| Compound | Space group | Functional | Bulk modulus [GPa] |
|---|---|---|---|
| Mg6STe3Se2 | C2/m | PBEsol | 56 |
| NiSiP2 | P3m1 | PET-OMat-S (machine-learned potential) | 103 |
| Sc2IrNi3 | R-3m | r2SCAN | 177 |
| ZrAgZn2 | Fm-3m | PBEsol | 120 |
| Ti8C3P2N3 | P-3m1 | PBEsol | 240 |
| Hf2Co3Si4 | P21/c | PBEsol | 206 |
| RhAl3S6 | R-3 | PBEsol | 83 |
| Zr2O | Pnnm | r2SCAN | 165 |
| HgSnS | P21/m | PBEsol | 23 |
| HfZrAg2 | P4mm | HSE06 | 116 |
| ScAg3As2O8 | C2/m | PBEsol | 103 |
| Ni2Co8Pt | C2/m | MACE-MPA-0 (machine-learned potential) | 216 |
| Mn2Co3Ge | P-3m1 | PBEsol | 228 |
| Fe6CoNi3 | P4mm | EAM (force field) | 133 |
| V12Ga2NiPd | Fm-3 | MACE-MPA-0 (machine-learned potential) | 130 |
| BaLaPd2Sb2 | P-3m1 | MACE-MPA-0 (machine-learned potential) | 59 |